{"compound": "Zr₄CN₃", "space_group": "P-1, no. 2", "system": "neutral V_Zr center (site 5 of 5), supercell size: 32 atoms, reference: pure elements", "method": "r²SCAN+D3(BJ)-ATM", "remark": "doubtful: it includes the strain energy of another functional's geometry", "defect formation energy [eV]": 3.25}
{"compound": "Cd5Zn2S4Se3", "space_group": "R3m", "system": "neutral Se vacancy (site 1 of 3), 42-atom cell, from the pure elements", "method": "PET-OMat-S+D3(BJ) (machine-learned potential)", "defect formation energy [eV]": 2.17}
{"compound": "In₂CuAsTe₂", "space_group": "I-4m2, no. 119", "system": "neutral Cu_In center, supercell size: 30 atoms, reference: pure elements", "method": "PBEsol+D3(BJ)", "remark": "doubtful: it includes the strain energy of another functional's geometry", "defect formation energy [eV]": 1.72}
{"compound": "TaHf₂Ge₂", "space_group": "P4/mbm, no. 127", "system": "neutral V_Ge center, supercell size: 30 atoms, reference: pure elements", "method": "DFT-r2SCAN", "defect formation energy [eV]": 3.52}
{"compound": "Pd2AgSn", "space_group": "P4/mmm", "system": "neutral Pd-on-Sn antisite, 32-atom cell, from the pure elements", "method": "SG4", "remark": "doubtful: it includes the strain energy of another functional's geometry", "defect formation energy [eV]": 0.70}
{"compound": "V7Al", "space_group": "Cmmm", "system": "neutral Al vacancy, 32-atom cell, Al-rich", "method": "DFT (LDA)", "remark": "doubtful: it includes the strain energy of another functional's geometry", "defect formation energy [eV]": 3.73}
{"compound": "VScO₃", "space_group": "Pnma, no. 62", "system": "neutral v_V center, supercell size: 40 atoms, reference: pure elements", "method": "DFT-HSE06", "remark": "doubtful: it includes the strain energy of another functional's geometry", "defect formation energy [eV]": 4.93}
{"compound": "Rh₆SrSbAs₃", "space_group": "P-6m2, no. 187", "system": "neutral Srᵢ center, supercell size: 33 atoms, reference: pure elements", "method": "DFT-HSE06", "remark": "doubtful: it includes the strain energy of another functional's geometry", "defect formation energy [eV]": 5.89}
{"compound": "AlAg₂Te₃", "space_group": "Cc, no. 9", "system": "neutral V_Al center, supercell size: 36 atoms, reference: pure elements", "method": "DFT-PBEsol", "defect formation energy [eV]": 2.55}
{"compound": "La6Ge2AsTe3", "space_group": "P-1", "system": "neutral La vacancy (next to 2 As, 1 Ge and 3 Te), 36-atom cell, from the pure elements", "method": "r²SCAN+D3(BJ)", "remark": "doubtful: it includes the strain energy of another functional's geometry", "defect formation energy [eV]": 4.37}
{"compound": "LaAg2Al2", "space_group": "P4/nmm", "system": "neutral Al vacancy (5-fold site), 40-atom cell, from the pure elements", "method": "vdW-DF", "remark": "doubtful: it includes the strain energy of another functional's geometry", "defect formation energy [eV]": 1.07}
{"compound": "InNbTi₂", "space_group": "P4/mmm, no. 123", "system": "neutral In_Nb center, supercell size: 32 atoms, reference: pure elements", "method": "SCAN+rVV10", "remark": "doubtful: it includes the strain energy of another functional's geometry", "defect formation energy [eV]": -0.50}
{"compound": "Ba2CuO2F2", "space_group": "I4/mmm", "system": "neutral O vacancy, 35-atom cell, from the pure elements", "method": "SevenNet-0 (machine-learned potential)", "defect formation energy [eV]": 1.91}
{"compound": "RhCu5", "space_group": "R32", "system": "neutral Cu vacancy (next to 10 Cu and 2 Rh), 24-atom cell, Cu-rich", "method": "DFT-r2SCAN", "defect formation energy [eV]": 1.16}
{"compound": "Al₃Co₃Ti₂", "space_group": "P4mm, no. 99", "system": "neutral V_Al center (12-fold site), supercell size: 32 atoms, reference: pure elements", "method": "r²SCAN+rVV10", "defect formation energy [eV]": 2.30}
{"compound": "AlPtV₆", "space_group": "Pm-3, no. 200", "system": "neutral Al_Pt center, supercell size: 32 atoms, reference: pure elements", "method": "DFT-PBEsol", "defect formation energy [eV]": 1.24}
{"compound": "Ga₃Ta₂Hf₃", "space_group": "P-31m, no. 162", "system": "neutral V_Hf center, supercell size: 48 atoms, reference: pure elements", "method": "r²SCAN+SOC", "remark": "doubtful: it includes the strain energy of another functional's geometry", "defect formation energy [eV]": 4.38}
{"compound": "Mg2NiAg", "space_group": "P4/mmm", "system": "neutral Ag-on-Ni antisite, 32-atom cell, from the pure elements", "method": "SevenNet-l3i5 (machine-learned potential)", "defect formation energy [eV]": 0.12}
{"compound": "SnSr₂Ge₂", "space_group": "P4/mbm, no. 127", "system": "neutral Srᵢ center, supercell size: 30 atoms, reference: pure elements", "method": "PET-MAD-S 1.6 (machine-learned potential)", "remark": "doubtful: the cell's symmetry or starting geometry may have kept it from a lower structure", "defect formation energy [eV]": 2.04}
{"compound": "ZnAs₂", "space_group": "I4₁22, no. 98", "system": "neutral V_As center, in the arsenic-rich limit, using a cell of 24 atoms", "method": "DFT-r2SCAN", "defect formation energy [eV]": 1.86}
{"compound": "SnZrNb2S8", "space_group": "P3m1", "system": "neutral S vacancy (site 3 of 8), 48-atom cell, from the pure elements", "method": "r²SCAN+D3(BJ)", "defect formation energy [eV]": 3.99}
{"compound": "HgCu₂SiSe₂Te₂", "space_group": "Fmm2, no. 42", "system": "neutral Hg_Si center, supercell size: 32 atoms, reference: pure elements", "method": "DFT (LDA)", "remark": "doubtful: it includes the strain energy of another functional's geometry", "defect formation energy [eV]": 0.60}
{"compound": "Nb4AuSiC2", "space_group": "P-6m2", "system": "neutral Si-on-C antisite, 32-atom cell, from the pure elements", "method": "PET-MAD-S 1.6 (machine-learned potential)", "defect formation energy [eV]": 2.72}
{"compound": "TbNi4Au", "space_group": "F-43m", "system": "neutral Tb vacancy, 24-atom cell, from the pure elements", "method": "DFT-r2SCAN", "defect formation energy [eV]": 5.30}